Relaxed structures from a DFT study of Si on C's site next to interstitial O in SiC (P63mc)

They can include metastable forms and reference structures, such as a clean host or a free molecule. Learned potentials proposed many of the starting structures, and made any amorphous part.

A periodic cell (C79OSi81, charge -2), relaxed in HSE06:
161
Lattice="-6.1558 10.6622 0 7.6948 -2.6655 -10.0772 -12.3116 -5.3311 0" pbc="T T T"
Si -6.215 -0.057 -10.054
Si 0.049 -0.044 -10.047
Si -4.832 2.527 -9.989
Si -1.328 2.532 -9.987
Si -3.073 5.58 -9.94
C -6.155 -5.326 -8.202
C -3.074 -5.33 -8.204
C -7.701 -2.67 -8.197
C -4.615 -2.656 -8.212
C -1.53 -2.66 -8.202
C 1.543 -2.66 -8.178
C 4.614 -2.659 -8.197
C -9.245 -0.008 -8.189
C -6.19 -0.014 -8.167
C -3.075 0 -8.186
C 0.023 -0.011 -8.154
C 3.076 -0.001 -8.192
C -10.782 2.662 -8.197
C -7.709 2.655 -8.201
C 1.548 2.659 -8.178
C -6.148 5.332 -8.201
C -0.006 5.327 -8.191
C -4.663 2.646 -8.114
C -1.497 2.648 -8.111
C -3.076 5.392 -8.077
Si -4.616 -6.221 -7.569
Si 0.002 -3.553 -7.559
Si -6.153 -3.542 -7.581
Si -3.074 -3.542 -7.586
Si -4.624 -0.875 -7.573
Si -1.535 -0.886 -7.555
Si 4.613 -0.89 -7.575
Si -9.241 1.772 -7.563
Si -3.08 1.774 -7.551
Si 3.084 1.771 -7.551
Si -7.685 4.432 -7.583
Si 1.533 4.439 -7.553
Si -0.012 7.107 -7.563
Si -7.711 -0.9 -7.544
Si 1.546 -0.894 -7.536
Si -6.19 1.76 -7.515
Si 0.026 1.762 -7.509
Si -4.62 4.445 -7.542
Si -1.536 4.445 -7.538
Si -3.076 7.145 -7.496
C -7.718 -6.23 -5.705
C -9.23 -3.558 -5.656
C -6.157 -3.534 -5.709
C -3.074 -3.533 -5.712
C -10.776 -0.89 -5.657
C -7.705 -0.895 -5.655
C -4.622 -0.861 -5.697
C -1.54 -0.884 -5.66
C -12.328 1.772 -5.681
C -9.231 1.77 -5.682
C -3.078 1.782 -5.655
C -10.772 4.443 -5.686
C -7.669 4.428 -5.712
C -4.613 4.445 -5.652
C -6.156 7.109 -5.661
C 1.537 -0.891 -5.647
C -6.177 1.773 -5.636
C 0.015 1.771 -5.627
C -1.537 4.443 -5.648
C -3.078 7.132 -5.619
Si -6.192 -5.322 -5.11
Si -4.616 -2.636 -5.089
Si -10.777 2.646 -5.058
Si -9.194 5.339 -5.114
Si -10.764 -2.665 -5.022
Si -7.687 -2.669 -5.034
Si -1.545 -2.665 -5.041
Si -12.314 0.005 -5.031
Si -9.235 0.003 -5.032
Si -6.162 -0.001 -5.033
Si -3.085 0.004 -5.043
Si -0.001 -0.005 -5.024
Si 3.078 -0.007 -5.034
Si -13.842 2.679 -5.007
Si -7.711 2.672 -5.015
Si -4.626 2.664 -5.034
Si -1.538 2.666 -5.032
Si -6.155 5.326 -5.04
Si -3.076 5.339 -5.03
Si -4.621 7.999 -5.015
C -12.45 5.379 -3.308
C -9.096 5.382 -3.309
C -4.617 -2.625 -3.248
C -3.084 0.004 -3.154
C -10.775 2.551 -3.235
C -6.129 5.33 -3.153
C -9.264 -5.335 -3.15
C -10.769 -2.664 -3.14
C -7.698 -2.654 -3.144
C -12.32 -0.017 -3.147
C -9.224 -0.012 -3.147
C -6.16 0.003 -3.149
C -0.011 0.001 -3.141
C -13.828 2.683 -3.133
C -7.72 2.686 -3.14
C -4.62 2.668 -3.147
C -1.542 2.662 -3.146
C -3.068 5.332 -3.146
C -7.689 8.015 -3.148
C -4.623 7.998 -3.135
Si -10.773 6.147 -2.776
Si -10.786 -4.445 -2.519
Si -7.719 -4.439 -2.546
Si -12.316 -1.779 -2.521
Si -9.224 -1.772 -2.517
Si -6.135 -1.784 -2.533
Si -3.1 -1.785 -2.537
Si -13.842 0.91 -2.522
Si -10.771 0.87 -2.543
Si -7.698 0.915 -2.523
Si -4.624 0.89 -2.526
Si -1.55 0.889 -2.521
Si -15.374 3.546 -2.519
Si -12.195 3.634 -2.488
Si -9.352 3.636 -2.491
Si -6.178 3.55 -2.522
Si -3.081 3.556 -2.522
Si -7.67 6.227 -2.548
Si -4.605 6.215 -2.52
Si -6.16 8.889 -2.512
O -10.774 4.492 -1.959
C -10.809 -4.444 -0.627
C -12.307 -1.771 -0.629
C -9.232 -1.778 -0.625
C -6.18 -1.725 -0.627
C -13.866 0.853 -0.625
C -10.767 0.887 -0.637
C -7.682 0.879 -0.623
C -4.618 0.891 -0.627
C -1.536 0.912 -0.628
C -12.416 3.448 -0.565
C -15.418 3.542 -0.622
C -9.133 3.457 -0.565
C -6.135 3.547 -0.62
C -3.076 3.543 -0.627
C -13.94 6.21 -0.634
Si -10.774 6.248 -0.617
C -7.609 6.212 -0.632
C -4.59 6.213 -0.625
C -9.202 8.949 -0.629
C -6.166 8.884 -0.62
Si -13.841 -2.654 -0.008
Si -10.773 -2.665 -0.011
Si -7.69 -2.674 -0.013
Si -12.304 0.009 -0.019
Si -9.229 0.006 -0.014
Si -6.166 0.016 -0.002
Si -3.064 0.033 -0.008
Si -0.019 -0.001 -0.004
Si -10.77 2.675 -0.004
Si -4.611 2.662 -0.005
Si -15.441 5.321 -0.011
Si -6.111 5.324 -0.001
Si -3.074 5.313 -0.007
Si -7.702 7.987 -0.007
Si -4.63 7.989 -0.003
